Compound  Symmetry  Functional  Remark  ω_max(Γ) [cm⁻¹]
tetragonal Ag2Ni  I4/mmm, No. 139  HSE06 hybrid DFT  without LO-TO splitting  200
Ga2Al2As3Sb  Fmm2  r2SCAN meta-GGA  without LO-TO splitting  362